According to r²SCAN+rVV10, the YbGeTe₂(111) surface in Fd3̄m, no. 227 (remark: perhaps lowered by a distortion) has a surface energy of 0.84 J/m².
At the r²SCAN+rVV10 level, the ThCr2Si2-type Pd₂BaAs₂(101) surface shows a surface energy of 0.86 J/m².